Simulation summary

When AgCu2AlSe4 (I-42m) is calculated with r2SCAN meta-GGA, the bulk modulus is 67 GPa.

When InBi2Na3S6 (C2/m, no. 12) is calculated with r2SCAN meta-GGA, the energy above hull is 10 meV/atom, the cohesive energy is 3.27 eV/atom, the density is 4.78 g/cm³ and the formation energy with spin-orbit coupling is -0.884 eV/atom.

We ran r2SCAN meta-GGA on La3Ni8Sn (R3m) and found that its shear modulus is 29.4 GPa, its Young's modulus is 81.1 GPa, its Poisson ratio is 0.38, its density is 8.84 g/cm³, its hydrostatic bulk modulus is 114 GPa and its universal anisotropy index is 0.28.

When ZnV4 (I4/mmm, no. 139) is calculated with r2SCAN meta-GGA, the magnetic moment is 0.0 μB/atom.

We ran r2SCAN meta-GGA on EuRh2P2 (I4/mmm) and found that its interband ε2 (0.5 eV) is 58, its interband ε2 (0.75 eV) is 48, its interband ε2 (1 eV) is 37, its interband ε2 (1.25 eV) is 26, its interband ε2 (1.5 eV) is 21 and its interband ε2 (2 eV) is 16.

We ran r²SCAN+rVV10 on CoLa5Sb2 (Pbam, no. 55) and found that its unscreened plasma energy of free electrons is 1.83 eV, its least unscreened plasma energy over polarisations is 1.25 eV, its lowest plasmon is 11.36 eV, its sunlight absorbed by an opaque piece is 51 %, its daylight through a 10 nm film is 31 % and its width of hyperbolic range is 0.00 eV.

We ran r²SCAN+rVV10 on GdN3O9 (P2_1/c, no. 14) and found that its elastic constant (C11) is 47.4 GPa, its elastic constant (C12) is 18.1 GPa, its elastic constant (C13) is 13.9 GPa, its elastic constant (C22) is 89.2 GPa, its elastic constant (C23) is 7.1 GPa and its elastic constant (C33) is 43.8 GPa.

When Ga3Zn3Hf2 (Pmmm, no. 47) is calculated with r2SCAN meta-GGA, the colour CIELAB (L*) is 79, the colour CIELAB (a*) is -1, the colour CIELAB (b*) is -2 and the colour CIELAB (C*) is 2.

When NpPbLi2Se4 (P2/m, no. 10) is calculated with r2SCAN meta-GGA, the nearest neighbours (Np–Se) is 2.79 Å, the nearest neighbours (Li–Se) is 2.80 Å and the nearest neighbours (Pb–Se) is 3.02 Å.

We ran r²SCAN+rVV10 on GdNaPo2 (R-3m, no. 166) and found that its formation energy is -1.3 eV/atom.

When Co8VZr3 (R3m, no. 160) is calculated with r2SCAN meta-GGA, the electrons per atom (filled shells, Zr 4d) is 3.2, the band centre from the Fermi level (filled shells, Zr 4d) is -2.59 eV, the electrons per atom (filled shells, V 3d) is 3.8, the band centre from the Fermi level (filled shells, V 3d) is -1.41 eV, the electrons per atom (filled shells, Co 3d) is 7.8 and the band centre from the Fermi level (filled shells, Co 3d) is -2.43 eV.

When BaSrLaWO6 (P-1) is calculated with r²SCAN+U, the electrons per atom (filled shells, Ba 5p) is 5.9, the band centre from the valence band top (filled shells, Ba 5p) is -12.84 eV, the electrons per atom (filled shells, La 5d) is 1.3, the band centre from the valence band top (filled shells, La 5d) is -4.43 eV, the electrons per atom (filled shells, La 4f) is 0.3 and the band centre from the valence band top (filled shells, La 4f) is -3.46 eV.

When KP2HS6 (C2/c, no. 15) is calculated with r²SCAN+rVV10, the nearest neighbours (H–S) is 1.65 Å, the nearest neighbours (P–S) is 1.96 Å and the nearest neighbours (K–S) is 3.26 Å.

When Ta2K4S11 (P-1, no. 2) is calculated with r²SCAN+rVV10, the volume is 26 Å³/atom.

We ran r2SCAN meta-GGA on VUNaO6 (P2_1/c, no. 14) and found that its volume is 14 Å³/atom.

We ran r2SCAN meta-GGA on Co3Si (Pm-3m, no. 221) and found that its volume is 11 Å³/atom.